First-principles data

crystal, space group, case, functional, remark, transverse speed of sound in a polycrystal [km/s], elastic Debye temperature [K]
Cu2ZnSiS3Te, Amm2, Cm order with 42% unlike pairs, PET-OMat-S (machine-learned potential), -, 2.575, 314.3
KHgTe, "C2/m, no. 12", -, GGA-PBEsol, -, 1.078, 110.6
BaPbHgO2I2, Cm, -, HSE, -, 1.286, 140.3
IrMn, "P4/mmm, no. 123", -, GGA-PBEsol, -, 3.462, 488.9
ZrNi₇, "P6̄m2, no. 187", keeping the NbNi₇ lattice, GGA-PBEsol, -, 2.864, 429.4
Cs₂AuBi, "Cmcm, no. 63", -, GGA-PBEsol, -, 0.820, 78.65
MoAu₅, "P6̄2m, no. 189", -, GGA-PBEsol, -, 1.739, 228.4
TaTi₂C, "Cmmm, no. 65", -, GGA-PBEsol, -, 2.704, 374.0
Ti3CrTe6, R-3, -, GGA-PBEsol, -, 2.523, 290.0
Al₈P₅Bi₃, "Amm2, no. 38", -, HSE, -, 3.022, 345.8
HfTiV₂Ge₂, "Cmcm, no. 63", -, PET-OMAD-S (machine-learned potential), -, 2.688, 360.1
Zn₂CdHg₂Se₂Te₃, "P1, no. 1", "P1 configuration, 59% heteroatomic pairs", Stillinger-Weber (force field), -, 1.765, 191.1
CsAuTeSe₂, "C2/c, no. 15", -, GGA-PBEsol, -, 1.113, 116.7
InB₆As₇, "R3, no. 146", -, GFN1-xTB (tight binding), -, 3.922, 530.6
NaTlIn₂ICl₃, "Pm, no. 6", -, GGA-PBEsol, -, 1.244, 134.1
TaMnAl₂, "P4/mmm, no. 123", -, HSEsol, doubtful: it relaxed to a cell whose proportions differ from the given one's by over 8%, 3.127, 414.8